amorphous 54B<sub>2</sub>O<sub>3</sub>–46Al<sub>2</sub>O<sub>3</sub> (mol%) / r2SCAN+rVV10 (remark: a learned potential made the glass) / mass density 2.422 g cm⁻³ / tensile modulus 73.3 GPa / mean cationic coordination number ⟨CN⟩ 3.70 / avg. bond length 1.610 angstrom / formation energy -2.81 eV/atom